Ga0.6875In0.3125P/Ge heterojunction (substrate: Ga0.6875In0.3125P(110)) | HSE06 + spin-orbit coupling (remark: this method failed a lab check: barrier for electrons) | conduction band offset E<sub>c</sub>(Ge) − E<sub>c</sub>(Ga0.6875In0.3125P) -0.428 eV